rock-salt MgO with 1 Zr for Mg and 2 Li for Mg in 16 formula units, lowest arrangement found, stress-free, space group Cm, pseudocubic axes a ≤ b ≤ c by r2SCAN+rVV10 (remark: not checked against measurements) -> a 4.208 Å, lattice parameter b 4.219 Å, lattice parameter c 4.224 Å, V per formula unit 18.75 Å^3